DFT results

CaCoSn (P4/nmm, no. 129) by r²SCAN+rVV10 (remark: metallic, and in good metals electrons carry most of the heat) => bulk over shear modulus 1.66, longitudinal sound speed 4.33 km/s, transverse sound speed 2.50 km/s, mean sound speed 2.78 km/s, Debye temperature 292 K, minimum lattice thermal conductivity 0.65 W/(m K)
C17H17N3OS (P-1, no. 2) by r²SCAN+rVV10 shifted to the HSE06 gap => calculated onset above band gap 0.04 eV, onset of direct absorption at 10 per μm 3.05 eV, direct absorption at 589 nm 0.00 per μm, efficiency of an ideal solar cell 0.5 μm thick by direct absorption 3.2 %
MnIrAsO6 (P-31c, no. 163) by r²SCAN+U => magnetisation 0.36 T, spin polarisation at Fermi level 100 %
NbPt3 (P21/m) by r²SCAN => states at Fermi level with spin-orbit coupling 0.39 per eV per atom, cohesive energy with spin-orbit coupling 6.15 eV/atom
Na2MnCl6 (R-3, no. 148) by r²SCAN+U+rVV10 shifted to the HSE06 gap => calculated onset above band gap 0.32 eV, onset of direct absorption at 10 per μm 2.42 eV, direct absorption at 589 nm 0.00 per μm, efficiency of an ideal solar cell 0.5 μm thick by direct absorption 13.9 %
ScAgZnSn (Pmmm, no. 47) by r²SCAN => unscreened plasma energy of free electrons 5.70 eV, least unscreened plasma energy over polarisations 5.44 eV, lowest plasmon 12.87 eV, plasmonic quality −ε1/ε2 at 633 nm 0.09, sunlight absorbed by an opaque piece 39 %, daylight through a 10 nm film 25 %
Na2Zn2O3 (P4_32_12, no. 96) by r²SCAN => electron density of states mass 0.30 m_e, effective density of conduction states at 300 K 4.1e+18 per cm³, distance to the next conduction band 2.33 eV, hole mass 2.9 m_e, hole density of states mass 4.6 m_e, effective density of valence states at 300 K 2.5e+20 per cm³
AgInW2O8 (C2/c) by r²SCAN shifted to the HSE06 gap => refractive index at long wavelengths 2.23, electronic permittivity 4.97, refractive index at 589 nm 2.32, birefringence at long wavelengths 0.147, birefringence at 589 nm 0.175, Abbe number 18
Gd2RhGa4Ge2 (I4/mmm, no. 139) by r²SCAN => states at the Fermi level per eV per atom of its element (Ge 4p) 0.28
CaHf(PO4)2 (Pnma, no. 62) by r²SCAN => nearest neighbours (P–O) 1.51 Å, nearest neighbours (Hf–O) 2.03 Å, nearest neighbours (Ca–O) 2.25 Å
YbSeO4 (Cmcm, no. 63) by r²SCAN => unscreened plasma energy of free electrons 0.74 eV, least unscreened plasma energy over polarisations 0.63 eV, lowest plasmon 1.58 eV, width of clear window above plasmon 1.34 eV, sunlight absorbed by an opaque piece 83 %, daylight through a 10 nm film 98 %
AuO (C2/m, no. 12) by r²SCAN+rVV10 => field gradient Vzz (O) -12.5 ×10²¹ V/m², field gradient's asymmetry (O) 0.02, quadrupole coupling size (O) 7.74 MHz, highest NQR line (O) 2.32 MHz